| compound | symmetry | case | theory | remark | result |
|---|---|---|---|---|---|
| HfO2 | Pca21 | interstitial Ru | DFT (r2SCAN) | the spin is unsure; a lower state may be missing | local magnetic moment on the Ru atom in charge state +5, within its PAW sphere 1.84 μB; local magnetic moment on the Ru atom in charge state +4, within its PAW sphere 1.38 μB; local magnetic moment on the Ru atom in charge state +3, within its PAW sphere 0.75 μB |
| Si (Fd-3m) with As on 1.56% of the Si sites (7.7×10²⁰ cm⁻³) | - | periodic array of neutral dopants, at the undoped r2SCAN lattice, no spin-orbit coupling | HSE06 on r2SCAN geometries | not checked against measurements | v_doped/v_undoped (band velocity at the Fermi surface, supercell folding corrected) 0.99; retained spectral weight (unfolded band, Fermi surface) 81 %; fraction of the band's weight on arsenic at the Fermi surface 5.8 %; site-projected band weight at the Fermi surface (replaced atom, before doping) 1.6 % |
| β-Si₃N₄(0001) with NH₂ and NH coverages of 6.0 and 6.0 nm⁻² | - | band of the scissor of NH2 bonded to Si (2 modes per cell) at the reacting site before the step N-H* + SiMe2(NMe2)2 → N-SiMe(NMe2)2* + CH4, 1.5 nm² per periodic cell | r2SCAN+rVV10 | such values missed their lab check in r2SCAN+rVV10 | intensity-weighted average harmonic wavenumber 1529 cm⁻¹; harmonic frequency with H replaced by D 1147 cm⁻¹ |
| TiN(001)/a-HfO₂/TiN(001) stack | - | added O atom (bonded to 4 Ti at 1.89 to 1.90 Å; 3.2 Å into the electrode from the electrode's outer plane) at interstitial O (3.2 Å into the electrode from the electrode's outer plane) in a stack | PBEsol ΔSCF on r2SCAN geometries | atoms' shifts narrowly missed their lab check; one small model of the interface; the stack has a lower, rebuilt form | Fermi-level-referenced O 1s binding energy (calibrated with one measured line) 530.73 eV |
| process H₂O + Sn(OH)₃(NHSn(OH)₃) → Sn(OH)₃(NH₂) + Sn(OH)₄ in the aqueous phase | - | 1 M undissociated species in pure water, implicit solvent only | r2SCAN-D4/SMD//B3LYP-D4 | checked against only a few measurements | reaction Gibbs energy ΔrG at 25 °C -23.2 kJ/mol |
| dried amorphous SiO₂ surface with strained, exposed Si and a free OH density of 1.4 nm⁻² | - | surface Si atom (bonded to 4 O, and to N of the adsorbate; 1.5 Å below the adsorbate-free surface's top heavy atom) beside intact adsorbed 1,2,4-triazole, coverage 0.69 × 10¹⁴ cm⁻² | r2SCAN ΔSCF on r2SCAN+rVV10 geometries | its lab check passed, but had no case like this; one small patch, and a learned potential made the glass; the surface is metastable, as it has a lower form | EB(Si 2p3/2) (adsorbate-free surface E_vac = 0, calibrated to one experimental line) 109.28 eV; XPS chemical shift of Si 2p3/2 from the substrate component 0.47 eV; Si 2p3/2 BE shift from the substrate line (initial-state part only) 0.73 eV; final-state contribution to the Si 2p3/2 core-level shift relative to the substrate peak -0.26 eV |
| amorphous InGaZnO₄ (a-InGaZnO₄) | - | Zn atom (bonded to 4 O; 3.66 Å from the defect) at interstitial H (charge -1; as H on metal; nearest metals Zn at 1.6 Å, Zn at 1.7 Å, In at 3.2 Å, In at 3.2 Å and Ga at 3.3 Å) | DFT (r2SCAN) | such values missed their lab check; a learned potential made the glass; usually not the lowest form at this charge | ⁶⁷Zn quadrupole coupling constant (C_Q) 37.7 MHz; asymmetry parameter η of the electric field gradient tensor 0.81 |
| gas-phase reaction WCl4(NMe2)2 → WCl3(NMe2)2 + Cl | - | - | a collision-limit estimate on CCSD(T)//PBE0-D3(BJ) | not checked against measurements | log10 of an upper bound on the high-pressure rate constant in s⁻¹ at 200 °C -11.0; log10 of an upper bound on the high-pressure rate constant in s⁻¹ at 300 °C -6.1; log10 of an upper bound on the high-pressure rate constant in s⁻¹ at 400 °C -2.6 |
| isolated Ir adatom on Co(0001) under 1.5% biaxial tensile strain | - | - | transition-state theory on r2SCAN+rVV10 with RPBE's prefactor | not checked against measurements; only a scale, as the barrier is under 3 kT | jump rate per path along the easiest diffusion direction at 25 °C 1.6e+11 s⁻¹; jump rate per path along the easiest diffusion direction at 100 °C 2.6e+11 s⁻¹; jump rate per path along the easiest diffusion direction at 250 °C 4.6e+11 s⁻¹; jump rate per path along the easiest diffusion direction at 400 °C 6.3e+11 s⁻¹ |
| dissociation of adsorbed C₂H₂ into 2 adsorbed CH on the Al/Rh-terminated RhAl(110) surface | - | - | RPBE//rev-vdW-DF2 | not checked against measurements | reaction energy relative to isolated adsorbed species, without coadsorbate interactions 1.54 eV |
| CoSi₂ (cobalt disilicide) | - | (132) surface, fluorite-type, no reconstruction, stoichiometric stepped surface with (111) terraces ending in a full Si-Co-Si layer, edge termination ranked second in stability by PBEsol at the midpoint of the chemical potential range, minimum coordination number 5 (on Si) | DFT-PBEsol | not checked against measurements | WF 4.91 eV |
| Al₂O₃/Al₀.₂₅Ga₀.₇₅N(0001) interface | - | Al atom (bonded to 5 O at 1.83 to 1.91 Å; 4.2 Å into the amorphous Al2O3 from the interface at the Ga face (0001) of Al0.25Ga0.75N) in a stack | PBEsol ΔSCF on HSE06 geometries | atoms' shifts narrowly missed their lab check; one small model of the interface; the glass has partly ordered; the frozen core made Al's shifts 12% off in test molecules; includes this model's interface dipole | aluminum 2p binding energy minus its average over the interior of the Al₀.₂₅Ga₀.₇₅N 0.95 eV; initial-state contribution to the Al 2p core-level shift relative to the mean line inside the Al₀.₂₅Ga₀.₇₅N 0.26 eV; final-state contribution to the Al 2p core-level shift relative to the mean line inside the Al₀.₂₅Ga₀.₇₅N 0.69 eV |
| W (tungsten) | Im3̄m | cobalt replacing tungsten at the pure edge (1/2)⟨111⟩ dislocation, Burgers vector b = 1/2⟨111⟩, ξ = ⟨112⟩, glide on (110), linear defect density of 1 per 7.7 Å | DFT-PBEsol | the same calculation in r2SCAN missed its lab check | defect–dislocation interaction energy, with attraction counted as positive 1.81 eV |
| F at the Σ11 (113)[1-10] symmetric tilt grain boundary in bcc Mo | - | one solute atom per 0.99 nm² | DFT (r2SCAN) | only its sign was checked against measurements | Rice-Wang embrittlement energy per solute atom, signed negative for embrittlers and positive for cohesion enhancers, solute at its lowest-energy site on either fracture surface -3.24 eV; change in work of separation per unit area (solute at its most stable site on either fracture surface) -0.53 J m-2 |
| zinc-blende ZnS(110), with one H2S for each top Zn, a third of them split into SH and H | - | reaction S-H* + SiMe3(NMe2) → S-SiMe3* + HNMe2 (first ligand exchange), in-plane supercell area 1.22 nm² | r2SCAN+rVV10 | not checked against measurements; the reference surface relaxed to a lower form | adsorption energy before reaction, E(adsorbed) − E(separated) -0.44 eV; overall reaction energy, from separated reactants to separated products 1.31 eV; reaction energy ΔE, separated reactants → separated products, at the most favorable site found -0.45 eV; reaction energy ΔE, separated reactants → adsorbed products (before desorption) 0.87 eV; E_des of the gaseous product 0.44 eV |
| neutral F atom interacting with a neutral Pb atom in vacuum | - | lowest-energy state found, with respect to the isolated atoms | scalar-relativistic CCSD(T) | not checked against measurements; lacks spin-orbit coupling, which matters here | interaction energy ΔE_int at 1.5 Å 2.977 eV; interaction energy ΔE_int at 1.6 Å -0.532 eV; interaction energy ΔE_int at 1.8 Å -3.780 eV |
| neutral F atom interacting with a neutral Mn atom in vacuum | - | lowest state identified, negative values mean the manganese end is negative | scalar-relativistic r2SCAN | - | permanent dipole moment (PDM) at R = 0.9 Å -3.74 D; permanent dipole moment (PDM) at R = 1 Å -1.98 D; permanent dipole moment (PDM) at R = 1.1 Å -1.40 D; permanent dipole moment (PDM) at R = 1.2 Å -0.73 D; permanent dipole moment (PDM) at R = 1.3 Å 0.07 D; permanent dipole moment (PDM) at R = 1.4 Å 0.72 D |
| RuAl | Pm-3m | Ge on Ru's site at the top of the slip by [001] on (110) | RPBE on r2SCAN geometries | not checked against measurements; the straight path's top, though a path that relaxes sideways is lower | ΔE_seg (site adjacent to the fault plane, nearest position, negative = segregation favored) 0.040 eV; E_seg at the most stable site near the fault, negative for binding 0.011 eV |
| excess chlorine atom in a-MoN | - | average over simulation cells, zero-point energy not included | RPBE on rescaled r2SCAN geometries | not checked against measurements; a site's energy may be too low, if the glass itself settled; a most stable site has a host atom moved to another place, and a lower one may have been missed; the glass itself settled at a site, which makes this unsure; a learned potential made the glass | energy change per atom on dissolving from Cl₂ gas into the most stable site -0.11 eV |
| reaction BF₂(OH₂)(g) → BF₂(g) + H₂O(g) | - | - | B2GP-PLYP-D3(BJ)//ωB97X-D3(BJ) | not checked against measurements | bond cleavage energy at 0 K 0.18 eV |
| 3C-SiC crystal (F-43m) with 1.8×10²¹ gallium atoms per cubic centimeter incorporated on 3.7% of its carbon sites | - | periodic dopants in the neutral charge state, lattice vectors of the r2SCAN-relaxed undoped host, spin-orbit effects omitted | DFT (r2SCAN) | not checked against measurements; the valence band edge is ill-defined | computed mean energy of the second-lowest majority-spin impurity band in the gap (above the valence band edge) 1.07 eV; computed bottom of the second-lowest majority-spin impurity band in the gap (above the valence band edge) 0.70 eV; computed top of the second-lowest majority-spin impurity band in the gap (above the valence band edge) 1.44 eV; filling of the second-lowest majority-spin impurity band in the gap 95 %; share on Ga of the second-lowest majority-spin impurity band in the gap 30 %; share of the second-lowest majority-spin intragap impurity band carried by the host atoms adjacent to the Ga dopant 24 % |
| Pca2₁ ZrO₂ with 12.5% Ga on cation sites and 6.25% F on anion sites | - | fully relaxed, single Zr₂₈Ga₄O₆₀F₄ SQS | DFT (LDA) | not checked against measurements | one third of the trace of the optical dielectric tensor 5.22 |
| aqueous cleavage of the Ge-O bond of Ge(OH)3-OSiH3 (a cluster model of SiGe's oxide) by H2O2 (keeping its O-O bond) | - | 1 M etchant, 3 more waters treated explicitly, associative channel | PBE0-D3(BJ)/SMD//B3LYP-D4 | this method missed its lab check | Gibbs energy of activation at 25 °C taken as the largest increase from the reactants or any preceding minimum 70.1 kJ/mol; log10(k_Eyring/s⁻¹) per bond at 25 °C with 1 mol/L etchant 0.5 |
| gaseous B(NHMe)3 | - | name: tris(methylamino)borane | binary-encounter-Bethe (BEB) theory on Hartree-Fock orbitals with an ωB97M-V threshold | not checked against measurements | 10 eV total electron ionisation (EI) cross-section 0.618 Å²; 12 eV total electron ionisation (EI) cross-section 1.34 Å²; 15 eV total electron ionisation (EI) cross-section 2.66 Å²; 20 eV total electron ionisation (EI) cross-section 6.15 Å²; 30 eV total electron ionisation (EI) cross-section 11.6 Å²; 50 eV total electron ionisation (EI) cross-section 16.4 Å² |
| fluorinated β-Ga2O3(010), with 11.6 F per nm² | - | ligand transfer F* + SiCl4 → Cl* + SiFCl3, which hands Cl to a top Ga atom (originally bonded to 3 F and 2 O), 1.37 nm² cell | ωB97M-V//r2SCAN+rVV10 | not checked against measurements; the ligand ends on another atom; the surface is metastable, as it has a lower form | net reaction energy including product desorption, relative to the separated reactants -0.89 eV |
| RuSi (ruthenium monosilicide) | Pm3̄m | tensile axis ∥ [111], all other σij = 0 | DFT (r2SCAN) | past the first instability in r2SCAN | min. phonon freq. (10% tensile strain, small-supercell q-points, excl. Γ acoustic modes, imaginary if < 0) -2.66 THz; min. phonon freq. (17.5% tensile strain, small-supercell q-points, excl. Γ acoustic modes, imaginary if < 0) -4.24 THz |
| an O vacancy holding one H in amorphous Ga-Zn oxide (Ga:Zn = 2:1) | - | charge +1, with H bonded to Ga at 1.55 Å, and 2.77 Å from the nearest O | DFT (r2SCAN) | a learned potential made the glass; this method's wavenumbers just missed their lab check | top harmonic frequency among the H vibrations 1953 cm⁻¹; Bader net charge on hydrogen -0.39 e |
| the reaction CH3O* → HCHO* + H* on Ni/Si-terminated NiSi(010) (axes b < a < c) | - | - | r2SCAN+rVV10//rev-vdW-DF2 | the same calculation in rev-vdW-DF2 missed its lab check | intrinsic activation energy of the surface step, from the adsorbed reactant 1.18 eV |
| gas-phase reaction Al(CH3O)Cl2 → AlHCl2 + HCHO | - | - | CCSD(T)//PBE0-D3(BJ) | not checked against measurements | reaction enthalpy at 298 K 212.1 kJ/mol |
| gas-phase cleavage of the parent ion VO₂Cl⁺ into the fragment ion VO₂⁺ and atomic Cl | - | - | ωB97M-V//ωB97X-D3(BJ) | not checked against measurements; the double hybrid and the other functionals disagree | dissociation energy at 0 K 1.68 eV |
| the product complex of the gas-phase abstraction RuF5 + SiH3 → RuF4 + SiH3F | - | quintet | r2SCAN-D4//ωB97X-D3(BJ) | not checked against measurements | ΔH(298 K) relative to separated reactants -365.0 kJ/mol |
| gaseous As(CF3) | - | name: (trifluoromethyl)arsenic | B2GP-PLYP-D3(BJ)//ωB97X-D3(BJ) | not checked against measurements | ionisation energy (vertical) 9.98 eV; adiabatic ionisation energy to the rearranged cation 8.61 eV; vertical electron affinity EA_v 1.58 eV; adiabatic electron affinity (EA_a) 1.70 eV; E(neutral) − E(anion) at the anion's equilibrium geometry 1.81 eV |